Calculated properties

DFT-PBEsol gives ordered Ba0.5Sr0.5In2O4 [P-31m, No. 162] a lowest optical phonon frequency at Γ (imaginary shown as negative) of -153.5 cm-1.
PET-OMat-S (machine-learned potential) predicts that HgGa4Sb4Te [R3m] (+2% uniaxial strain along [11-20], other dimensions held) has a lowest optical phonon frequency at Γ (imaginary shown as negative) of 21.17 cm-1.
DFT-r2SCAN gives Rb3Li2I5 [Immm] a lowest optical phonon frequency at Γ (imaginary shown as negative) of -68.89 cm-1, a relative permittivity ε_r (electronic contribution, averaged over directions) of 3.088 and a mean long-wavelength refractive index of 1.757.
HISS+SOC gives SrLiBi [P-6m2, No. 187] a lowest optical phonon frequency at Γ (imaginary shown as negative) of 75.30 cm-1.
rVV10 gives Bi2SSe2 [C2/m] a lowest optical phonon frequency at Γ (imaginary shown as negative) of 34.02 cm-1.
PET-OMAD-S (machine-learned potential) predicts that CsKPdGe2 [P-6m2, No. 187] (-1% biaxial strain in the (10-10) plane) has a lowest optical phonon frequency at Γ (imaginary shown as negative) of 17.54 cm-1.
DFT-PBEsol gives Sn3HfO8 [P-4m2, No. 115] (at 2.5 GPa) a lowest optical phonon frequency at Γ (imaginary shown as negative) of 40.87 cm-1.
DFT-PBEsol predicts that Ca2YS3 [P-3m1, No. 164] (+3% uniaxial strain along [0001]) has a lowest optical phonon frequency at Γ (imaginary shown as negative) of 115.2 cm-1.
DFT-HSE06 predicts that MgY3O [Pm-3m, No. 221] has a lowest optical phonon frequency at Γ (imaginary shown as negative) of 134.3 cm-1.
PET-OMAD-S (machine-learned potential) gives SrLuAgSe3 [Cmcm, No. 63] a lowest optical phonon frequency at Γ (imaginary shown as negative) of 34.62 cm-1.
PET-OMAD-S (machine-learned potential) gives CsZnAs [P4/nmm, No. 129] a lowest optical phonon frequency at Γ (imaginary shown as negative) of 61.16 cm-1.
HISS gives BeZn2Te3 [P3m1] (at 1 GPa) a lowest optical phonon frequency at Γ (imaginary shown as negative) of 43.16 cm-1.
DFT-r2SCAN predicts that In3Ga3As2P4 [Pmm2, No. 25] has a lowest optical phonon frequency at Γ (imaginary shown as negative) of 47.61 cm-1, an isotropic average of the lattice thermal conductivity tensor at 300 K of 21.06 W/m·K and a direction-averaged lattice contribution to the thermal conductivity at 300 K with every element isotopically pure of 21.29 W/m·K.
r²SCAN+D3(BJ) gives PoCl [C2/m, No. 12] (+1.5% biaxial strain in the (001) plane) a lowest optical phonon frequency at Γ (imaginary shown as negative) of 31.73 cm-1.
DFT-PBEsol gives TiPt2In [P4/mmm, No. 123] a lowest optical phonon frequency at Γ (imaginary shown as negative) of 83.11 cm-1.
r²SCAN+D3(BJ) gives ordered InSbS1.5Se1.5 [R3m, No. 160] (on the lattice of Bi2Sb2S3Se3) a lowest optical phonon frequency at Γ (imaginary shown as negative) of 10.99 cm-1.
DFT-PBEsol gives PtPdAgZn [Pmmm, No. 47] a lowest optical phonon frequency at Γ (imaginary shown as negative) of 101.4 cm-1, an electron-phonon coupling strength λ of 0.225 and an average distance an electron travels between collisions at 300 K of 18.91 nm.
PET-MAD-S 1.6 (machine-learned potential) gives In3AlN3As [Pm, No. 6] a lowest optical phonon frequency at Γ (imaginary shown as negative) of 63.73 cm-1.
SevenNet-0 (machine-learned potential) predicts that FePtCoNi5 [P4/mmm, No. 123] has a lowest optical phonon frequency at Γ (imaginary shown as negative) of 96.27 cm-1.
DFT-r2SCAN gives KTaO3 (potassium tantalate) [Pm-3m, No. 221] (+1% uniaxial strain along [111]) a lowest optical phonon frequency at Γ (imaginary shown as negative) of -58.59 cm-1.
DFT-HSE06 predicts that LiCdPTe4 [I-4, No. 82] (-2.4% uniaxial strain along [110]) has a lowest optical phonon frequency at Γ (imaginary shown as negative) of 27.58 cm-1.
DFT-HSE06 gives PtNiCuAl3 [P4mm, No. 99] a lowest optical phonon frequency at Γ (imaginary shown as negative) of 91.37 cm-1.
PET-OMAD-S (machine-learned potential) gives antifluorite magnesium silicide (+1.5% biaxial strain in the (110) plane) a lowest optical phonon frequency at Γ (imaginary shown as negative) of 243.5 cm-1.
Stillinger-Weber (force field) gives ordered Cd0.25Zn0.75Se0.5S0.25Te0.25 [Cm, No. 8] a lowest optical phonon frequency at Γ (imaginary shown as negative) of 97.90 cm-1.